When Rh(100) with adsorbed cyclo-C(CH₃)(O)CHCCCH is calculated with r2SCAN+rVV10//rev-vdW-DF2 (remark: the same calculation in rev-vdW-DF2 missed its lab check), the formation energy relative to CH₄(g), H₂O(g) and H₂(g) is 6.75 eV.
We ran LAK on r2SCAN geometries on a hydroxyl's O at an O vacancy holding two H (charge +2) in amorphous indium gallium oxide with an atomic In:Ga ratio of 2:1 (remark: such values missed their lab check; a learned potential made the glass; some sites include a lasting rearrangement of the glass) and found that its mean absolute nuclear quadrupole coupling constant C_Q of oxygen-17 across 8 sites is 5.59 MHz, its minimum absolute nuclear quadrupole coupling constant C_Q of oxygen-17 among 8 sites is 3.69 MHz, its highest absolute value of C_Q(¹⁷O) across 8 sites is 6.89 MHz and its SD (1σ) of abs(C_Q) for ¹⁷O over 8 sites is 0.91 MHz.
We ran HISS on the N_O defect in a-Ga-Zn-O (Ga/Zn = 1/2) (on O site, pre-defect bond distances 1.85 Å to Ga and 2.01/2.01/2.10 Å to Zn) (remark: a learned potential made the glass; not checked against measurements, and a related check on crystals missed; a single hole may be bound too weakly; one site in one model; may include the glass's own relaxation) and found that its donor ionization energy (1+/0) is 2.01 eV, its (0/1-) CTL below the CBM is 2.13 eV, its (1+/0) CTL above the VBM is 1.69 eV and its acceptor ionization energy (0/1-) is 1.56 eV.
When an O atom (of a hydroxyl; neighbours Ga at 1.83 Å (which has 4 O), Zn at 1.97 Å (5 O); H at 1.002 Å; 1.0 Å from the defect) at interstitial H (charge -1; as a hydroxyl; nearest metals Ga at 2.4 Å, Zn at 2.4 Å, In at 2.5 Å, In at 2.8 Å and Ga at 3.3 Å) in amorphous phase of InGaZnO₄ (3 K/ps quench) is calculated with LAK ΔSCF on r2SCAN geometries (remark: a learned potential made the glass; it may ionize in a larger cell; metals trap two of the electrons, and in HSE06 such forms are almost never as stable as charge +1; includes a lasting rearrangement of the glass; without the cell's charged background, about 0.2 eV higher per unit of positive charge), the O 1s XPS binding energy shift vs. the mean over O atoms in the defect-free film is 1.47 eV.
When Os on Ge's site in rutile GeO2 (P42/mnm) (net spin 2 μB at charge 0 and 1 μB at charge -1) is calculated with HSE06 (remark: such energies were too low in their lab check), the E_opt (vertical), electron photoionization to the conduction band from charge -1 is 0.78 eV and the vertical emission energy for radiative capture of a hole by the defect in charge state -1 is 3.00 eV.
When randomly placed Cl atoms on Si sites in RuSi (Pm-3m) (6.1 per 100 lattice sites, or 12% of the Si sites, atoms at rest, averaged over directions) is calculated with LDA + Kubo-Greenwood on PBEsol geometries, the ρ_res is 85.2 uOhm cm and the ρ_res/c (c = defect concentration) is 14 μΩ cm per % of sites.
When interstitial As in ZrSiO4 (I41/amd) (with the pure elements as reservoirs) is calculated with HSE06 (remark: a lower state may be missing; not checked against measurements), the formation energy at the VBM for charge state +1 is 4.42 eV, the formation energy at the VBM for charge state -1 is 12.45 eV and the formation energy at the VBM for charge state -3 is 22.67 eV.
We ran r2SCAN ΔSCF on r2SCAN+rVV10 geometries on an N atom (bonded to 2 C and Ta, and to Hf of the surface; one of 2 alike) of intact adsorbed Ta(NMe2)5 on pristine (1̄11) facet of m-HfO₂ (surface coverage 0.76 nm⁻²) (remark: its lab check passed, but had no case like this; partly dissociated, with a bond stretched by over 18%) and found that its N 1s binding energy (referenced to the vacuum level of the adsorbate-free surface, calibrated to one measured line) is 402.83 eV.
We ran r2SCAN+rVV10 on a loss peak (mostly the N-H stretch of weakly hydrogen-bonded NH bonded to two Si) in the infrared difference spectrum (after less before, reacting groups only, field normal to the surface, 20 cm-1 line width) of the step N-H* + HfCl4 → N-HfCl3* + HCl on β-phase Si₃N₄ (0001) surface with areal densities of 6.0 NH₂/nm² and 6.0 NH/nm² (in-plane cell area of 1.5 nm²) (remark: not checked against measurements; the product may have lower forms) and found that its equivalent single-line IR intensity of the bleach (peak-height basis, per cell) is 32 km/mol.
We ran harmonic transition-state theory on rev-vdW-DF2 on the reaction C2* → 2 C* on Al/Co-terminated CoAl(110) precovered with 6.6 AlCl per nm² (in-plane cell area 0.91 nm²) (remark: this method missed its lab check on clean surfaces' barriers) and found that its log10 k_f(200 °C) in s⁻¹ is -10.7, its log10 k_f(300 °C) in s⁻¹ is -6.6, its log10 k_f(400 °C) in s⁻¹ is -3.7 and its log10 of the site-normalized backward rate constant in s⁻¹ at unit coverages, 300 °C is -7.0.
When the reaction Ir(cod)(Cp)* → Ir(cod)* + (Cp)* on Ir(111) precovered with 7.4 O per nm² (1.61 nm² cell, cod: 1,5-cyclooctadiene) is calculated with r2SCAN+rVV10//rev-vdW-DF2 (remark: the same calculation in rev-vdW-DF2 missed its lab check on clean surfaces' barriers; any barrier to entering the layer is left out; DFT didn't follow the whole path), the E_TS relative to the gas-phase reactant is 0.04 eV.
We ran r2SCAN on a regular Si-Si bond with added H and OH near the interface of SiO2 on Si0.5Ge0.5(001) strained to Si (1.6 angstroms inside the Si₀.₅Ge₀.₅ from interface 1) (remark: one site in one model; shallow levels aren't counted; a lower structure may be missing; its depth differs with its charge) and found that its charge state stable throughout the band gap of Si₀.₅Ge₀.₅ is 0.00 e.
We ran r2SCAN on the Σ11 (113)[1-10] symmetric tilt grain boundary in fluorite NiSi2 (pulled along its normal at 0 K with the lateral lattice held, 42-site bicrystal 3.8 Å across at its narrowest with boundaries 12 Å apart, 450 eV cutoff, strain counted from the clean bicrystal's length) and found that its distance between the Si–Si neighbours stretched most by the load at 0% strain is 2.65 Å, its maximum void radius (center to nearest nucleus) at 0% strain is 2.3 Å, its maximum void radius (center to nearest nucleus) at 21% strain is 2.7 Å and its maximum sideways shift between adjacent atoms at a strain of 21% is 2.2 Å.
We ran HSE06 on Bi replacing Ga in GaSb-I (remark: an unsure finite-size correction; spin-orbit coupling matters here, and is left out; a charge may not be stable) and found that its (2+/1+) CTL above the VBM is 0.08 eV and its (2+/1+) CTL below the CBM is 0.80 eV.
When a Co interstitial defect in tetragonal PbTiO₃ is calculated with r2SCAN with HSE06 band edges (remark: a lower state may be missing; less sure for a partly filled d or f shell; the host's gap is unsure), the (1+/0) CTL above the VBM is 2.67 eV and the donor ionization energy (1+/0) is 0.39 eV.
We ran HSE06 ΔSCF on r2SCAN+rVV10 geometries on a Nb atom (bonded to 5 Cl, and to O of the surface) of intact adsorbed NbCl5 on Si(100)-(2×1) slab with one OH at the same end of every dimer in a row and one H at the opposite end (surface coverage 0.85 nm⁻²) (remark: not checked against measurements; the surface is metastable, as it has a lower form; less sure, as electrons probably drifted into a level that the hole pulls down; less sure for a transition metal in a compound) and found that its Nb 3d5/2 chemical shift referenced to the niobium atom bonded to 5 Cl in the free NbCl₅ molecule is -3.19 eV.